Within transition-state theory on ωB97M(2)//PBE0-D3(BJ) with Lindemann falloff, the gas-phase reaction Al(CH3)I2 → AlI + CH3I (remark: the same calculation in ωB97M-V missed its lab check on main-group rates; the program warned about an electronic state) is found to have a log10 k (s⁻¹) at 300 °C in 100 Pa N₂ of -22.0.

Within BEEF-vdW + harmonic transition-state theory on rescaled rev-vdW-DF2 geometries and vibrations, outward C diffusion at CoSi(100) (Co/Si termination) (carbon at 1.3 atoms/nm², resurfacing from the most favorable site at most 2.15 Å deep to the most favorable surface site) (remark: not checked against measurements; almost no barrier, so only a formal rate) is found to have a log₁₀(k/s⁻¹) at 200 °C of 13.0, a log₁₀(k/s⁻¹) at 300 °C of 13.0 and a log₁₀(k/s⁻¹) at 400 °C of 13.0.

outward carbon transport at the (111)-oriented rhodium surface (carbon at 1.8 atoms/nm², resurfacing from the most favorable site at most 2.15 Å deep to the most favorable surface site) was studied in BEEF-vdW + harmonic transition-state theory on rescaled rev-vdW-DF2 geometries and vibrations, where its log₁₀(k/s⁻¹) at 200 °C equals 5.0, its log₁₀(k/s⁻¹) at 300 °C equals 6.4 and its log₁₀(k/s⁻¹) at 400 °C equals 7.4.

Within transition-state theory on ωB97M-V//PBE0-D3(BJ) with Lindemann falloff, the gas-phase reaction AlH(CH3)Br → Al(CH3) + HBr (remark: this method missed its lab check on main-group rates) is found to have a log10 k (s⁻¹) at 300 °C in 100 Pa N₂ of -12.6.